Pt/Pd(111) slab with an applied strain of −1%
functional: RPBE
E_exch with layer 2 (minimum): -0.01 eV
residual of OH from the linear scaling relationship (LSR): 0.27 eV
dissolution potential U_diss: 1.17 V

−1.5%-strained Pt/Ru(0001) surface at 3000 Pa and 300 °C
functional: our DFT code (PBE)
E_exch with layer 2 (minimum): 0.48 eV
E_act for O + H: 0.65 eV
OH + H reaction barrier: 0.25 eV
log₁₀(t_clean/s): -5.81

Rh/Ru(0001), 170 °C, 100 Pa
functional: VASP (RPBE)
E_exch with layer 2 (minimum): 0.35 eV
E_act for O + H: 1.23 eV
OH + H reaction barrier: 0.88 eV
log₁₀(t_clean/s): 1.73

+0.5% strained Os(0001) at 100 Pa and 25 °C
functional: RPBE
E_exch with layer 2 (minimum): 0.00 eV
E_act for O + H: 1.68 eV
OH + H reaction barrier: 0.82 eV

Au3Ag/Au(111) (T = 300 °C, p = 100 Pa)
functional: our DFT code (PBE)
E_exch with layer 2 (minimum): -0.19 eV
E_act for O + H: 0.77 eV
OH + H reaction barrier: 0.39 eV